First-principles data

Formula, Symmetry, Case, Functional, Remark, Result, experiment
CdHgZnSe3, #156, "(11-20) face, 10.5 Å thick layer", HSE06, -, calculated band gap 1.87 eV, -
Al3Ni2, -, "film, in (0001) orientation,, roughly 10 Å in thickness, outermost Al sites occupied by Ti", PW91, -, vacuum work function 1.75 eV, -
Cd2TeSe, P-4m2, -, PBE, doubtful: it includes the strain energy of another functional's geometry, alloy formation enthalpy from the F-43m parent compounds CdTe and CdSe 14.01 meV atom⁻¹, -
Cd2HgSeTe2, P3m1, "(11-20) surface, 6.8 Å film", SCAN, -, electron affinity χ 4.22 eV, -
2H-molybdenum ditelluride, -, "nanosheet, 1 monolayer", HSE06@PBE, -, calculated band gap 1.51 eV, "MoTe2 (P63/mmc): optical gap 1.1 eV (monolayer, direct)"
ordered Ge1.5Si1.5C, #160, "neutral V_Ge (next to 1 C), 32-atom supercell, referenced to the pure elements", PET-OMat-S (machine-learned potential), -, E_f 0.11 eV, -
Cd2SeS, P-4m2, -, AM05, doubtful: it includes the strain energy of another functional's geometry, alloy formation enthalpy from the F-43m parent compounds CdS and CdSe 6.148 meV atom⁻¹, -
MgHg2STe2, P3m1, -, r2SCAN, -, calculated E_LUMO − E_HOMO 0.000 eV, -
ordered Si1.5Ge0.5C, #5, "(100) face, 9.9 Å thick layer", HSE06@PBE, -, ionization potential 5.53 eV, -
defect chalcopyrite ZnGa2S4, I-4, "Co substituting for Ga (site 2 of 2), 1 in 10", PBEsol, doubtful, c-axis length 10.37 Å; average distance from the impurity site to the 4 nearest atoms 2.208 Å, -
Sn2PtS6, #164, "neutral V_Pt, 36-atom supercell, referenced to the pure elements", PET-OMat-S+D3(BJ) (machine-learned potential), -, E_f 3.79 eV, -
TlGaSe2, I4/mcm, -, LDA, doubtful: the gap is so narrow that the bands may be crossed or inverted, calculated minimum vertical band gap 0.080 eV, -